First-principles data

crystal  symmetry  case  functional  remark  result
oxygen vacancy in amorphous In–Ga–Zn–O (In:Ga:Zn = 1:4:1)  -  -  HSE06 (relaxed in HSE06)  a learned potential made the glass; probably too shallow; leaves out levels buried in the valence band; some of its traps are shallow in r2SCAN, and may ionise in a larger cell  site-to-site spread (SD) of the occupied defect Kohn-Sham eigenvalue, charge state 0 0.37 eV
cubic Al$_3$Sc  Pm$\bar{3}$m  La diffusing by the vacancy mechanism, occupying the Al lattice site, associated with a missing Al atom  r2SCAN meta-GGA  -  Bader charge of La in the lowest-energy configuration 0.65 e; local magnetic moment on La in the most stable configuration 0.0 Bohr magnetons; relaxation volume in the lowest-energy state 17.1 Å^3; minimum La-Sc distance in the ground state 2.77 Å; minimum La-Al distance in the ground state 2.85 Å